Simulation summary

Ba2Bi2O2S3 (C2/m, No. 12), biaxially strained by -2.25% in the (100) plane, cell otherwise fixed
functional: HSE06
calculated energy gap: 2.3 eV

CsNa2RhCl6 (R-3, No. 148), P = 4 GPa
functional: HSE06
calculated energy gap: 3.7 eV

Ge5SSe3Te (R3m, No. 160), -1% biaxial strain parallel to (0001)
functional: HSEsol
calculated energy gap: 0.3 eV

AuSnSb (P3m1, No. 156), P = 6 GPa
functional: HSE06
calculated energy gap: 0.0 eV

HfNbP (P-62m, No. 189)
functional: HSE06
calculated energy gap: 0.0 eV

Mg2Cd2ZnSe5 (Imm2, No. 44)
functional: HSE06
calculated energy gap: 2.3 eV

Pb3CdSe2Te2 (R3m, No. 160)
functional: HSE06
calculated energy gap: 1.0 eV

Cu5Al (P-62m, No. 189)
functional: HSE06
calculated energy gap: 0.0 eV

Cs2Cd2BrCl5 (Cm, No. 8)
functional: HSE06
calculated energy gap: 4.3 eV

Ta4NiAl (I422, No. 97)
functional: HSE06
calculated energy gap: 0.0 eV

ScAlO3 (R3c, No. 161)
functional: HSE06
calculated energy gap: 6.7 eV

CsYSTe (R3m, No. 160)
functional: rSCAN
calculated energy gap: 1.5 eV